crystal & space group & theory & result \\
\hline
Al3 V2 & P4/m & HSE06 & calculated band gap 0.00 eV \\
Cu3 Pt1 & I4/mmm & r²SCAN & density of states within about 0.2 eV of the Fermi level 0.315 states/eV per atom; mean Fermi velocity 7.762 10⁵ m/s; Drude plasma energy (mean over directions) 6.572 eV; Drude plasma energy (in the basal plane) 6.408 eV; Drude plasma energy (along c) 6.890 eV; resistivity times mean free path, ρλ (mean over directions) 9.564 10⁻¹⁶ Ω m² \\